Calculated properties

formula; space group; method; remark; alloy formation enthalpy from the P-3m1 parent compounds HfSe2 and HfTe2 [meV per atom]
ordered HfTe0.5Se1.5; Cm; HSE06+D3(BJ); doubtful: it includes the strain energy of another functional's geometry; 10.06
ordered HfTe1.5Se0.5; Cm; MS2; doubtful: it includes the strain energy of another functional's geometry; 4.648